Calculations on tetragonal EuMgBi2 [I4/mmm, tetragonal] with rev-vdW-DF2+U yield a net magnetic moment μ of 1.75 Bohr magnetons per atom.
With HISS+SOC, we obtain for Nb2AlSn3 [Fdd2] a density of states within about 0.4 eV of the Fermi energy of 0.350 states/eV per atom.
Calculations on tetragonal ZrAgSi2 [P4/nmm, tetragonal] with DFT (PBEsol) yield a density of states within about 0.2 eV of the Fermi energy of 0.426 states/eV per atom, a shear modulus (VRH average) of 78.94 GPa, a Young's modulus (Voigt–Reuss–Hill average) of 197.6 GPa, a C11 of 226.5 GPa, a C12 of 116.2 GPa and a C13 of 84.11 GPa.
Calculations on C8H9NOS [P-1] (at 1.5 GPa) with HSE06+D3(BJ) yield a calculated Eg^dir of 4.468 eV and a hole effective mass (harmonic mean over directions) of 2.326 m0.
With rev-vdW-DF2, we obtain for trigonal TiSn3S6Te2 [P3m1, trigonal] a density of states within about 0.4 eV of the Fermi energy of 0.331 states/eV per atom.
Calculations on In2MnZnF6 [Fm-3m] (-2% uniaxial strain along [110]) with HSEsol yield a net magnetic moment μ of 0.50 Bohr magnetons per atom.
Calculations on triclinic C4Cl4S3 [P-1, triclinic] (-0.75% isotropic strain within the (001) plane) with rVV10 yield a strain energy per atom of 0.279 meV atom⁻¹ and an average in-plane stress (tensile positive) of -0.234 GPa.
With DFT (PBEsol), we obtain for tetragonal NaLaTi2O6 [P4/mmm, tetragonal] a calculated Eg^dir of 2.131 eV.